Simulation summary

compound & space group & method & remark & highest optical phonon frequency at Γ [cm^-1] \\
\hline
B2BaSe5Sr & P1 & MACE-MPA-0 (machine-learned potential) & without LO-TO splitting & 784 \\